Calculated properties

Crystal	Symmetry	Case	Theory	Remark	Result
barium fluorosilicate (BaSiF6)	R-3m, no. 166	(11-20) surface, 14.4 Å film	r2SCAN	-	ionization energy 9.2 eV
NbMo4	Fmmm, no. 69	(010) surface, 9.0 Å film	HISS	-	work function 4.6 eV
Zr2N2O	C2/m, no. 12	(100) surface, 15.6 Å film	r2SCAN	-	electron affinity 2.5 eV
Ba2InGa3	Fmmm, no. 69	neutral vacancy on the Ga sublattice (site 2 of 2), 24-atom cell, from the pure elements	optB88-vdW	doubtful: it includes the strain energy of another functional's geometry	formation energy 1.5 eV
MoSn3S4Te4	Cm	-	LDA	-	density of states within about 0.4 eV of the Fermi level 0.514 states/eV per atom
SiSn	Imm2	neutral Si vacancy (site 4 of 5), 30-atom cell, Sn-rich	vdW-DF-cx	doubtful: it includes the strain energy of another functional's geometry	formation energy 1.2 eV
KCaClBr2	Cmcm, no. 63	-	HISS+SOC	-	theoretical band gap 6.3 eV
ZnSn2	Fm-3m	Hg substituting for Zn, 1 in 8	LDA	doubtful	density of states within about 0.4 eV of the Fermi level 0.334 states/eV per atom
dicalcium cuprate (Ca2CuO3)	Immm, no. 71	Ca-site Cd, 1 in 10	PBEsol	-	density of states within about 0.4 eV of the Fermi level 0.130 states/eV per atom
Ca2GeS4	Fddd, no. 70	(001) surface, 3.8 Å film	PBEsol	-	ionization energy 6.0 eV
CaAuAs	P63mc, no. 186	neutral vacancy on the Au sublattice, 24-atom cell	PBEsol	-	mean outward shift of the defect site's first shell of neighbours -0.126 Å; largest shift of a host atom 0.144 Å
TiGe	Cmcm, no. 63	(001) surface, 12.8 Å film	r2SCAN	-	work function 4.0 eV
Ba10AsP5	Amm2, no. 38	-	r2SCAN	-	volume 36 Å³ per atom
Cs3Au2I	P4/mmm, no. 123	Au-site Zn, 25% Zn	HSE06	doubtful: a missing or small moment may come from starting with too little spin, or none	theoretical widest gap near the Fermi level 1.379 eV; net spin moment of the cell 0.000 μB; largest spin moment on one atom 0.000 μB
ZrTiZn4Al10	P-1, no. 2	-	r2SCAN+SOC	-	density of states within about 0.4 eV of the Fermi level 0.308 states/eV per atom
layered perovskite Sr2VO4	-	vanadium-site Sc, 1 in 5	r2SCAN	-	substitution energy -2.1 eV